Calculated properties

formula  case  method  remark  result
dried amorphous SiO2, with strained, exposed Si and 1.4 free OH per nm²  surface Si atom (bonded to 4 O, and to O of the adsorbate; 1.5 Å below the adsorbate-free surface's top heavy atom) beside intact adsorbed SiMe3(OEt), coverage 0.69 per nm²  HSE06 ΔSCF on r²SCAN+rVV10 geometries  its lab check passed, but had no case like this; one small patch, and a learned potential made the glass; the surface is metastable, as it has a lower form  silicon 2p3/2 ionisation energy referred to the adsorbate-free surface's vacuum level after calibration against a single measured line 109.40 eV; ΔE_B(Si 2p3/2) relative to the substrate line 0.55 eV
β-Si3N4(0001) with 6.0 NH2 and 6.0 NH per nm²  Si atom (in Cl2Si; bonded to 2 Cl, and to N of the surface) of the adsorbed product of the step N-SiCl3* + H → N-SiCl2* + HCl (earlier: SiCl4 binds at N-H and loses Cl as HCl), coverage 0.67 per nm²  r²SCAN ΔSCF on r²SCAN+rVV10 geometries  its lab check passed, but had no case like this; the product may have lower forms; less sure, as electrons probably drifted into a level that the hole pulls down  silicon 2p3/2 ionisation energy referred to the adsorbate-free surface's vacuum level after calibration against a single measured line 106.32 eV; ΔE_B(Si 2p3/2) relative to the substrate line 1.65 eV; final-state term of ΔE_B(Si 2p3/2) relative to the substrate peak 0.04 eV
bare Si(100), with buckled dimers (p(2×2))  Si atom (bonded to 3 H and N) of intact adsorbed SiH3(NMe2), coverage 0.85 per nm²  HSE06 ΔSCF on r²SCAN+rVV10 geometries  its lab check passed, but had no case like this; at best metastable, as a reacted form is lower  silicon 2p3/2 ionisation energy referred to the adsorbate-free surface's vacuum level after calibration against a single measured line 106.32 eV; ΔE_B(Si 2p3/2) relative to the substrate line 2.03 eV
CoSi2(111) (bare, Si-Co-Si termination)  surface Si atom (bonded to 3 Co and Si, and to Cl and Mo of the adsorbate; 0.1 Å above the adsorbate-free surface's top heavy atom) beside reacted MoCl5 (split into Cl3Mo (on Co and Si), Cl (on Co and Si) and Cl (on Si)), surface coverage 0.91 nm⁻²  PBEsol ΔSCF on r²SCAN+rVV10 geometries  its lab check passed, but had no case like this; other products may be lower  Si 2p3/2 core-level binding energy relative to E_F (calibrated against one experimental peak) 99.88 eV; ΔE_B(Si 2p3/2) relative to the substrate line 0.31 eV